Task: estimate the HSE06+D3 result for a sheet of ScAgP2Se6 [P-31c] (4 layers).
Answer: mean distance to the nearest neighbour 2.308 Å

Q: What does DFT-PBEsol give for a (11-20)-oriented surface of trigonal AlGeP [P3m1, trigonal] (film thickness 7.8 Å)?
A: The electron affinity is 4.63 eV.